* MnFe3Co4B4 in Amm2: DFT-PBE (remark: doubtful: it includes the strain energy of another functional's geometry) alloy formation enthalpy from the Fmmm parent compounds FeCoB and MnCoB 1.965 meV atom⁻¹